| formula | symmetry | system | experiment | method | remark | result |
|---|---|---|---|---|---|---|
| baddeleyite (zirconia) | - | ε_[010] = +0.75%, uniaxial | - | DFT (PBEsol) | doubtful | directionally averaged hole effective mass (harmonic mean) 3.024 m0 |
| Ca2TiGeN4 | I-4 | -3% biaxial strain in the (001) plane | - | DFT (PBE) | doubtful | directionally averaged hole effective mass (harmonic mean) 2.027 m0 |
| BiGaS3 | R3c | - | - | r2SCAN meta-GGA | - | directionally averaged hole effective mass (harmonic mean) 0.543 m0 |
| LuYAl2O6 | P4/mmm | at p = 6 GPa | - | DFT (PBEsol) | - | directionally averaged hole effective mass (harmonic mean) 0.718 m0 |
| Li3AgB4C4 | P2/m | - | - | AM05 | - | directionally averaged hole effective mass (harmonic mean) 0.342 m0 |
| ordered In0.25Al0.75N | Cm | - | - | DFT (PBEsol) | - | directionally averaged hole effective mass (harmonic mean) 0.622 m0 |
| alpha-lithium antimonide | - | - | - | DFT (PBEsol) | - | directionally averaged hole effective mass (harmonic mean) 0.435 m0 |
| PbSc2TiO6 | R32 | at p = 6 GPa | - | r2SCAN+rVV10 | - | directionally averaged hole effective mass (harmonic mean) 3.539 m0 |
| La2ScTaO7 | Cmmm | keeping the La2LuTaO7 lattice | - | DFT (PBEsol) | doubtful | directionally averaged hole effective mass (harmonic mean) 1.331 m0 |
| ZnO (zinc oxide) | - | ε_[1-100] = -2%, uniaxial | unstrained ZnO (wurtzite, P63mc): hole mass 0.59 m_e | DFT-LDA | - | directionally averaged hole effective mass (harmonic mean) 0.453 m0; E_strained − E_unstrained 1.673 meV/atom; longitudinal stress in uniaxial tension (+) or compression (−) -2.346 GPa |
| ZrGeSiO6 | P2 | - | - | DFT (PBEsol) | doubtful | directionally averaged hole effective mass (harmonic mean) 2.515 m0 |
| NaLaSn2O6 | P4/mmm | - | - | DFT (PBEsol) | doubtful | directionally averaged hole effective mass (harmonic mean) 1.870 m0 |
| cubic CsPbCl3 | Pm-3m | at 2 GPa | CsPbCl3 (cubic perovskite, Pm-3m) at ambient pressure: shear modulus 5.67 GPa (single crystal, 323 K, isotropic Hill average from single-crystal elastic constants, ultrasonic pulse) | DFT (PBE) | - | directionally averaged hole effective mass (harmonic mean) 0.179 m0; polycrystalline shear modulus in the Voigt-Reuss-Hill approximation 10.90 GPa; Young's modulus (Voigt–Reuss–Hill average) 29.23 GPa; elastic stiffness constant C11 69.08 GPa; elastic stiffness constant C12 11.58 GPa |
| ordered CdSe0.25Te0.75 | P-4m2 | keeping the Hg4SeTe3 lattice | - | DFT (PBEsol) | - | directionally averaged hole effective mass (harmonic mean) 0.123 m0; polycrystalline shear modulus in the Voigt-Reuss-Hill approximation 14.59 GPa; Young's modulus (Voigt–Reuss–Hill average) 39.11 GPa; elastic stiffness constant C11 65.16 GPa; elastic stiffness constant C12 23.69 GPa |
| ordered Mg0.125Zn0.875Te | Pm | - | - | DFT (PBEsol) | - | directionally averaged hole effective mass (harmonic mean) 0.238 m0 |
| ordered In0.5Ga0.5P | P3m1 | - | - | DFT (PBEsol) | - | directionally averaged hole effective mass (harmonic mean) 0.191 m0 |